{"compound": "SiGe", "space_group": "Cm", "system": "-3% uniaxial strain along [100]", "method": "DFT-PBEsol", "atomic volume [A^3/atom]": 21.5}
{"compound": "BaCaMg4As4", "space_group": "P2/m", "system": "-0.8% biaxial strain in the (001) plane", "method": "PET-OMAD-S (machine-learned potential)", "atomic volume [A^3/atom]": 24.5}